Computed values

Within LAK on r2SCAN geometries, an In atom (with a share of the trapped electrons; neighbours O at 2.13, 2.15 and 2.17 Å; nearest metal Zn at 2.71 Å; 2.02 Å from the defect) at an O vacancy holding one H (charge -1; as H on metal; the missing O was bonded to 2 In, 1 Ga and 1 Zn; nearest metals Zn at 1.8 Å, Ga at 1.9 Å, In at 2.0 Å, In at 2.6 Å and In at 3.8 Å) in amorphous InGaZnO4 with a low mass density of 5.24 g cm⁻³ (remark: such values missed their lab check, which had only other elements; a learned potential made the glass; it may ionize in a larger cell; metals trap two of the electrons, and in HSE06 such forms are almost never as stable as charge +1) is found to have a ¹¹⁵In NMR quadrupolar coupling parameter C_Q of -188 MHz and an asymmetry parameter of the nuclear quadrupole interaction of 0.74.